Computed values

Task: estimate the GLLB-SC result for C6H16Al2Cl4N2 (P-1) (at 0.5 GPa).
Answer: computed smallest valence-to-conduction band gap at the same k-point 9.218 eV

Q: What does HSE give for ordered AgIn0.5Al0.5STe0.5Se0.5 (#1)?
A: The computed smallest valence-to-conduction band gap at the same k-point is 1.743 eV.

Task: estimate the optB88-vdW result for Mo3Se4Te2 (P3m1) (at 1 GPa).
Answer: computed smallest valence-to-conduction band gap at the same k-point 0.694 eV

Q: What does LDA give for Ag1 Cu1 F2 Pb2 S2 (#115)?
A: The computed smallest valence-to-conduction band gap at the same k-point is 1.447 eV.

Task: estimate the GW (G₀W₀@HSE06) result for O2 S1 (#4).
Answer: computed smallest valence-to-conduction band gap at the same k-point 7.214 eV

Q: What does CAM-B3LYP give for Al3BP4 (R3m)?
A: The computed smallest valence-to-conduction band gap at the same k-point is 5.243 eV.

Q: What does revM06 give for Bi3 S3 Sb1 (#11) (-1% biaxial strain in the (100) plane)?
A: The computed smallest valence-to-conduction band gap at the same k-point is 2.433 eV.

Task: estimate the GGA-PBEsol result for ordered MgSn0.75Ge0.25As2 (#1) (+1% uniaxial strain along [001]).
Answer: computed smallest valence-to-conduction band gap at the same k-point 0.570 eV

Q: What does QSGW give for ordered In0.5Al0.5P0.5Sb0.5 (#156)?
A: The computed smallest valence-to-conduction band gap at the same k-point is 1.066 eV.

Task: estimate the B1WC result for Ag3AlGa2S6 (P31c).
Answer: computed smallest valence-to-conduction band gap at the same k-point 2.313 eV

Task: estimate the MGGAC result for C9H5N (#2) (at 3 GPa).
Answer: computed smallest valence-to-conduction band gap at the same k-point 3.265 eV

Q: What does HSE give for As2 Ni1 Sr1 Ti1 (#119) (remark: doubtful)?
A: The computed smallest valence-to-conduction band gap at the same k-point is 0.599 eV.